Simulation summary

amorphous InGaZnO4 with a low mass density of 5.53 g cm⁻³, O atom (bonded to 1 In and 3 Zn; 2.60 Å from the defect) at interstitial H (charge +1; as a hydroxyl; nearest metals Zn at 2.3 Å, Ga at 2.4 Å, Zn at 2.8 Å, Zn at 2.9 Å and Zn at 3.1 Å) / HSE06 on r²SCAN geometries (remark: such values missed their lab check; a learned potential made the glass) / ¹⁷O NMR quadrupolar coupling parameter C_Q: -3.50 MHz